Simulation summary

formula & symmetry & theory & remark & E_form [eV/atom] \\
\hline
Nb2S2Te & Cm & r2SCAN & doubtful: it includes the strain energy of another functional's geometry & -0.95 \\
ordered Mg0.4Cd0.6S & R-3m & r2SCAN & - & -1.11 \\
V4CrTe4 & I4/m & BEEF-vdW & doubtful: it includes the strain energy of another functional's geometry & -0.25 \\
Cr3Pd2 & I4/mmm & MS-B86bl & doubtful: it includes the strain energy of another functional's geometry & 0.16 \\
PtRu2Sc3 & P4/mmm & HSE06 & doubtful: it includes the strain energy of another functional's geometry & -1.03 \\
ordered Ba0.5Sr0.5F & R-3m & PBEsol & - & -2.89 \\
Cs3K3S2Se3Te & R3 & PBEsol & - & -0.92 \\
Cd3SSeTe & Cc & HSE06 & - & -0.70 \\